Computed values

At the HSEsol level, Cs2Te2S (Pnma) shows a theoretical least direct gap of 1.80 eV, a density of 4.73 g/cm³ and an energy above competing phases of 20 meV/atom.
According to HSE06 hybrid DFT, K8SnBi4 (Fd-3m) has a theoretical least direct gap of 0.45 eV.
At the HSEsol level, MgIn2SnO6 (R3) shows a theoretical least direct gap of 3.76 eV, a density of 6.67 g/cm³ and an energy above competing phases of 24 meV/atom.
At the HSE06 hybrid DFT level, ZnBa2Se3 (Pnma) shows a theoretical least direct gap of 2.61 eV.
According to r2SCAN meta-GGA, (B4P5H20)(BF4) (P1) has a theoretical least direct gap of 5.98 eV.
At the r2SCANh level, Sn2HgAs2 (Pnnm) shows a theoretical least direct gap of 0.90 eV, a density of 6.92 g/cm³ and an energy above competing phases of 13 meV/atom.
According to HSE06 hybrid DFT, AlAuTe2 (I-42d) has a theoretical least direct gap of 1.14 eV.
At the r2SCAN+rVV10 level, SiS2 (Pmc21) shows a theoretical least direct gap of 2.45 eV.
According to HSE06 hybrid DFT, CaGa2N2 (R-3m) has a theoretical least direct gap of 2.35 eV.
According to HSE06 hybrid DFT, orthorhombic perovskite CaTlCl3 has a theoretical least direct gap of 4.64 eV.
According to HSE06 hybrid DFT, PbSiF6 (R-3m) has a theoretical least direct gap of 7.95 eV and a theoretical band gap with spin-orbit coupling of 6.93 eV.
At the HSE06 hybrid DFT level, La4O4S3 (Amm2) shows a theoretical least direct gap of 3.39 eV and a theoretical band gap with spin-orbit coupling of 3.39 eV.
According to HSE06 hybrid DFT, Zn2CdS3 (Cc) has a theoretical least direct gap of 2.82 eV.
According to r2SCAN+rVV10, AgHgAsF6 (P3) (no spin) has a theoretical least direct gap of 2.00 eV.
According to HSE06 hybrid DFT, ZnSi7As2 (I-4m2) has a theoretical least direct gap of 0.73 eV and a theoretical band gap with spin-orbit coupling of 0.70 eV.
At the HSE06 hybrid DFT level, NaCs2SbF6 (Fm-3m) shows a theoretical least direct gap of 5.67 eV.
At the GGA-PBEsol level, Sn2GeTa4O13 (P1) shows a theoretical least direct gap of 2.47 eV.
At the HSE06 hybrid DFT level, PbGeTe2 (R3m) shows a theoretical least direct gap of 1.14 eV.
According to r2SCAN+U, Co2O3 (R-3c) has a theoretical least direct gap of 2.43 eV.
According to HSE06 hybrid DFT, SnHg2Se4 (P212121) has a theoretical least direct gap of 0.93 eV.
According to HSE06 hybrid DFT, ScAgTe2 (P63mc) has a theoretical least direct gap of 1.88 eV, a density of 5.78 g/cm³ and an energy above competing phases of -15 meV/atom.
According to HSE06 hybrid DFT, rutile-type VF2 has a theoretical least direct gap of 3.64 eV.
According to HSE06 hybrid DFT, GaScO3 (P63cm) has a theoretical least direct gap of 5.07 eV, a density of 4.98 g/cm³ and an energy above competing phases of 3 meV/atom.
At the r2SCAN meta-GGA level, YGa(BO3)2 (R-3) shows a theoretical least direct gap of 6.07 eV.
At the HSE06 hybrid DFT level, W3NbSn3LaO16 (P1) shows a theoretical least direct gap of 3.72 eV and a theoretical band gap with spin-orbit coupling of 3.57 eV.
According to HSE06 hybrid DFT, MoHg2O4 (Pc) has a theoretical least direct gap of 3.45 eV, a theoretical band gap with spin-orbit coupling of 2.93 eV, a density of 7.75 g/cm³ and an energy above competing phases of 69 meV/atom.
At the HSE06 hybrid DFT level, Y2TeS2 (Immm) shows a theoretical least direct gap of 2.84 eV.
According to HSE06 hybrid DFT, SnPrNaSe3 (P3m1) (remark: 4f levels left out) has a theoretical least direct gap of 2.18 eV and a theoretical band gap with spin-orbit coupling of 1.60 eV.
At the r2SCAN+U level, CuAg2O4 (I41/a) shows a theoretical least direct gap of 0.81 eV.
According to HSE06 hybrid DFT, reidite-type HfSiO4 has a theoretical least direct gap of 6.89 eV and a theoretical band gap with spin-orbit coupling of 6.71 eV. As measured, HfSiO4 (amorphous) has a band gap of 6.0 eV.
At the HSE06 hybrid DFT level, Ba2SiS4 (Pnma) shows a theoretical least direct gap of 4.09 eV and a theoretical band gap with spin-orbit coupling of 4.08 eV.
According to HSE06 hybrid DFT, Ga2Cu2Te3Se (C2) has a theoretical least direct gap of 1.34 eV.